DFT results

compound, space group, case, functional, nearest-neighbor Zn-O distance (charge state +2) [Å], nearest-neighbor Zn-O distance (charge state 0) [Å], nearest-neighbor Zn-O distance (charge state -2) [Å]
magnesium aluminate spinel, "Fd3̄m, no. 227", Zn interstitial, HSE06 hybrid DFT, 1.85, 1.88, 2.02